Q: What does PBEsol give for MgSnSb₂ in I4̄2d, #122?
A: The Debye temperature ΘD from the average sound velocity is 188.6 K.

Task: estimate the HSE03 result for YIr in P63/mmc (remark: doubtful: it relaxed to a cell whose proportions differ from the given one's by over 8%).
Answer: Debye temperature ΘD from the average sound velocity 217.9 K

Q: What does HISS give for Rb3Na2I5 in Immm?
A: The Debye temperature ΘD from the average sound velocity is 121.5 K.

Q: What does LDA give for ZnCd2HgSe4 in Cm?
A: The Debye temperature ΘD from the average sound velocity is 188.4 K.

Q: What does PBE0 give for LaInSe₂ in P2₁, #4?
A: The Debye temperature ΘD from the average sound velocity is 224.7 K.

Task: estimate the PBEsol result for Na₂SrSnCl₆ in R3, #146.
Answer: Debye temperature ΘD from the average sound velocity 184.1 K

Q: What does PET-MAD-S 1.6 (machine-learned potential) give for In₃Ga₂N₅ in Imm2, #44?
A: The Debye temperature ΘD from the average sound velocity is 456.4 K.

Q: What does PBEsol give for Cs₂HSeI in P2₁/m, #11?
A: The Debye temperature ΘD from the average sound velocity is 97.65 K.

Task: estimate the PBEsol result for SiO₂ in C222₁, #20 (at 4 GPa).
Answer: Debye temperature ΘD from the average sound velocity 409.6 K
Experimentally, SiO2 (amorphous) at ambient pressure has a Debye temperature of 495 K (from elastic constants, low-temperature limit).

Q: What does PBEsol give for Li₆NI₃ in P3̄m1, #164?
A: The Debye temperature ΘD from the average sound velocity is 267.8 K.

Q: What does r2SCAN give for Cd2AgAlTe4 in I-42m?
A: The Debye temperature ΘD from the average sound velocity is 176.1 K.

Task: estimate the PBEsol result for Cs₂ZnGeCl₆ in Fm3̄m, #225.
Answer: Debye temperature ΘD from the average sound velocity 236.1 K

Q: What does HSE12s give for La₂Fe₂Al₂C in C2/m, #12?
A: The Debye temperature ΘD from the average sound velocity is 353.6 K.

Task: estimate the PET-OMat-S (machine-learned potential) result for TiFe₄S₄ in I4/m, #87.
Answer: Debye temperature ΘD from the average sound velocity 328.4 K

Q: What does PBEsol give for NaGeP in R3m, #160?
A: The Debye temperature ΘD from the average sound velocity is 344.7 K.

Task: estimate the PET-OMat-S (machine-learned potential) result for V₂GaC in R3̄m, #166.
Answer: Debye temperature ΘD from the average sound velocity 511.3 K

Task: estimate the PET-OMAD-S (machine-learned potential) result for Ba₂Ru₄Ge₂AsP in Amm2, #38.
Answer: Debye temperature ΘD from the average sound velocity 306.5 K

Task: estimate the PBEsol result for HfZrCdAg in P4mm, #99.
Answer: Debye temperature ΘD from the average sound velocity 247.0 K

Task: estimate the PBEsol result for HfZrCu₂ in P4mm, #99.
Answer: Debye temperature ΘD from the average sound velocity 312.9 K

Q: What does PBEsol give for Li₄AgCl₅ in R3̄m, #166?
A: The Debye temperature ΘD from the average sound velocity is 299.8 K.

Q: What does PBEsol give for LaRuC₂ in Cmcm, #63?
A: The Debye temperature ΘD from the average sound velocity is 454.5 K.

Task: estimate the PBEsol result for WSi in P4/nmm, #129.
Answer: Debye temperature ΘD from the average sound velocity 505.0 K

Task: estimate the BEEF-vdW result for NbCu₃ in P4/mmm, #123.
Answer: Debye temperature ΘD from the average sound velocity 335.2 K

Task: estimate the PBEsol result for Cs₂KInBr₄ in P2/m, #10.
Answer: Debye temperature ΘD from the average sound velocity 125.3 K